GaZn<sub>2</sub>Rh in #123 was studied in r2SCAN meta-GGA, where its electronic density of states near the Fermi level (within about 0.2 eV) equals 0.365 states/eV per atom, its average v<sub>F</sub> equals 8.298 10⁵ m/s, its intraband plasma frequency ω<sub>p</sub> (isotropic average) equals 7.311 eV, its unscreened plasma energy in the basal plane equals 7.414 eV, its c-axis Drude plasma frequency equals 7.100 eV and its product of resistivity and electron mean free path, averaged over directions equals 8.098 10⁻¹⁶ Ω m². Cd<sub>2</sub>Ba<sub>4</sub>Sb<sub>3</sub>P in #8 was studied in HSE06 hybrid DFT, where its ΔH<sub>f</sub> equals -1.00 eV per atom. Zn<sub>5</sub>S<sub>2</sub>SeTe<sub>2</sub> in #8 ((001) biaxial strain, ε<sub>∥</sub> = +2%, ε<sub>⊥</sub> = 0) was studied in SevenNet-0 (machine-learned potential) (remark: without LO-TO splitting), where its highest phonon wavenumber at q = 0 (without LO–TO splitting) equals 246 cm-1. Within r2SCAN meta-GGA, CdFr<sub>2</sub>H<sub>4</sub> in #139 (under +5.4% shear between [001] and [110]) is found to have an energy relative to the unstrained structure of 1.165 meV/atom and a shear stress of 0.342 GPa. InPdPtSc in #216 was studied in DFT-LDA, where its ΔH<sub>f</sub> equals -0.94 eV per atom. CdHgSe2 in Cm was studied in HSE06 hybrid DFT, where its calculated energy band gap equals 0.62 eV. TlSrBaRbI<sub>6</sub> in #146 was studied in HSE06 hybrid DFT, where its largest normal-mode wavenumber at the simulation cell's Brillouin-zone center equals 111.8 cm-1 and its excess enthalpy over a mechanical mixture of R3 RbBa<sub>2</sub>TlI<sub>6</sub> and R3 RbSr<sub>2</sub>TlI<sub>6</sub> equals 1.045 meV/atom. Ni3InSn2 in R32 was studied in DFT (PBEsol), where its electronic density of states near the Fermi level (within about 0.4 eV) equals 0.512 states/eV per atom and its largest normal-mode wavenumber at the simulation cell's Brillouin-zone center equals 248.4 cm-1.